Calculated properties

With r2SCAN+U, scaled to measurement, we obtain for Be2CdSe3 (Fdd2, no. 43) a Mn²⁺ luminescence energy from r2SCAN+U of 2.15 eV.
With r2SCAN+U, scaled to measurement, we obtain for calciborite (CaB2O4) (ion: Mn2+) a Mn²⁺ luminescence energy from r2SCAN+U of 2.31 eV.
With r2SCAN+U, scaled to measurement, we obtain for MgO (Fm-3m) a Mn²⁺ luminescence energy from r2SCAN+U of 1.67 eV.
With r2SCAN+U, scaled to measurement, we obtain for ZnMg2O3 (Cmc21, no. 36) a Mn²⁺ luminescence energy from r2SCAN+U of 2.42 eV.